Computed values

With r²SCAN, we obtain for Ca2Sc8Pt9 in I4/mmm a formation energy of -1.21 eV/atom.